{"compound": "Au6In2Sn", "space_group": "C2/m", "system": "neutral indium-on-gold antisite (next to 5 Au, 4 In and 1 Sn), 27-atom cell", "method": "r²SCAN", "density of states within about 0.4 eV of the Fermi level [states/eV per atom]": 0.311}
{"compound": "BBe2H3O5", "space_group": "P1", "system": "2D sheet, 1 layer", "method": "rVV10", "theoretical band gap [eV]": 3.10}
{"compound": "SrSiV2O8", "space_group": "P-3", "method": "PET-OMAD-S (machine-learned potential)", "volume [Å³/atom]": 13.3}
{"compound": "Fe5Pt3Pd2", "space_group": "P4/mmm", "system": "(110) surface, 7.6 Å film", "method": "HSE", "net magnetic moment [μB/atom]": 1.86}
{"compound": "Ta2NbVN4", "space_group": "P-6m2", "system": "C substituting for N (next to 3 Ta and 3 V), 1 in 16", "method": "r²SCAN", "substitution energy [eV]": 1.81}
{"compound": "Au4Fe", "space_group": "I4/mmm", "method": "HSE", "density of states within about 0.2 eV of the Fermi level [states/eV per atom]": 0.266, "spin polarisation near the Fermi level [%]": -16.92, "largest spin moment on one atom [μB]": 3.433}
{"compound": "(100) Hg2MgSe5Zn2 surface", "space_group": "I-4m2", "system": "8.3 Å film", "method": "MACE-MPA-0 (machine-learned potential)", "surface energy [J/m2]": 0.24}
{"compound": "(10-10) hafnium(III) nitride surface", "space_group": "P63/mmc", "system": "13.5 Å film", "method": "HISS", "remark": "doubtful: it includes the strain energy of another functional's geometry", "surface energy [J/m2]": 2.22}